Computed values

H2PO4⁻ attack on a Si(OSiH3)F2-OSiH3 cluster representing SiO2 with Si–O bond rupture in aqueous medium (3 added explicit waters, c(etchant) = 1 mol/L, along the associative path) was studied in ωB97M-V/SMD//B3LYP-D4 (remark: this method missed its lab check), where its electronic energy of the pre-reaction complex with respect to the separated reactants equals -44.2 kJ/mol, its electronic energy of the first saddle point (Si–O bond formation) measured from the separated reactants equals -43.8 kJ/mol, its relative electronic energy of the first intermediate (adduct, separated reactants = 0) equals -67.6 kJ/mol, its electronic energy change from the separated reactants to the second transition state, in which a new Si–O bond is formed equals -39.9 kJ/mol, its electronic energy ΔE of intermediate 2 (adduct) referenced to the free reactants equals -60.7 kJ/mol and its E_elec(TS3, H transfer) − ΣE_elec(isolated reactants) equals -42.5 kJ/mol.